Calculated properties

Cu3 Na3 P2 (R3̄m), temperature: 300, doping: 20 | scattering in proportion to the density of states in r²SCAN | Seebeck coefficient with 10²⁰ electrons per cm³ at 300 K, with scattering in proportion to the density of states -93 μV/K | Seebeck coefficient with 10²⁰ holes per cm³ at 300 K, with scattering in proportion to the density of states 113 μV/K
H6 In1 K2 Rh1 (Fm3̄m), temperature: 300, doping: 20 | scattering in proportion to the density of states in r²SCAN | Seebeck coefficient with 10²⁰ electrons per cm³ at 300 K, with scattering in proportion to the density of states -240 μV/K | Seebeck coefficient with 10²⁰ holes per cm³ at 300 K, with scattering in proportion to the density of states 11 μV/K
Bi2Sb2Se3 (R-3m), temperature: 300, doping: 20 | scattering in proportion to the density of states in r²SCAN with spin-orbit coupling | Seebeck coefficient with 10²⁰ electrons per cm³ at 300 K, with scattering in proportion to the density of states -13 μV/K | Seebeck coefficient with 10²⁰ holes per cm³ at 300 K, with scattering in proportion to the density of states 18 μV/K
ordered LaAs₀.₂₅P₀.₇₅ (Pm3̄m), temperature: 300, doping: 20 | scattering in proportion to the density of states in PBEsol with spin-orbit coupling | Seebeck coefficient with 10²⁰ electrons per cm³ at 300 K, with scattering in proportion to the density of states -61 μV/K | Seebeck coefficient with 10²⁰ holes per cm³ at 300 K, with scattering in proportion to the density of states -13 μV/K
Al1 Ho1 O1 Si1 (P4/nmm), temperature: 300, doping: 20 | scattering in proportion to the density of states in PBEsol with spin-orbit coupling | Seebeck coefficient with 10²⁰ electrons per cm³ at 300 K, with scattering in proportion to the density of states -55 μV/K | Seebeck coefficient with 10²⁰ holes per cm³ at 300 K, with scattering in proportion to the density of states -19 μV/K
Be1 N2 Sr2 (I4/mmm), temperature: 300, doping: 20 | scattering in proportion to the density of states in r²SCAN with spin-orbit coupling | Seebeck coefficient with 10²⁰ electrons per cm³ at 300 K, with scattering in proportion to the density of states -22 μV/K | Seebeck coefficient with 10²⁰ holes per cm³ at 300 K, with scattering in proportion to the density of states 118 μV/K
Bi2SeCl (R-3m), temperature: 300, doping: 20 | scattering in proportion to the density of states in r²SCAN with spin-orbit coupling | Seebeck coefficient with 10²⁰ electrons per cm³ at 300 K, with scattering in proportion to the density of states -133 μV/K | Seebeck coefficient with 10²⁰ holes per cm³ at 300 K, with scattering in proportion to the density of states 108 μV/K
rock-salt LaP (Fm-3m), temperature: 300, doping: 20 | scattering in proportion to the density of states in r²SCAN with spin-orbit coupling | Seebeck coefficient with 10²⁰ electrons per cm³ at 300 K, with scattering in proportion to the density of states -30 μV/K | Seebeck coefficient with 10²⁰ holes per cm³ at 300 K, with scattering in proportion to the density of states 56 μV/K
Li1 Sn1 Tb3 Te3 (Pm3̄m), temperature: 300, doping: 20 | scattering in proportion to the density of states in r²SCAN with spin-orbit coupling | Seebeck coefficient with 10²⁰ electrons per cm³ at 300 K, with scattering in proportion to the density of states -18 μV/K | Seebeck coefficient with 10²⁰ holes per cm³ at 300 K, with scattering in proportion to the density of states -25 μV/K
Li2 Tb1 Tl1 (Fm3̄m), temperature: 300, doping: 20 | scattering in proportion to the density of states in r²SCAN | Seebeck coefficient with 10²⁰ electrons per cm³ at 300 K, with scattering in proportion to the density of states 4 μV/K | Seebeck coefficient with 10²⁰ holes per cm³ at 300 K, with scattering in proportion to the density of states 20 μV/K